Computed values

Compound; Symmetry; Method; Formation enthalpy [eV/atom]
MgPd2CuH; P4/mmm, no. 123; r²SCAN; -0.38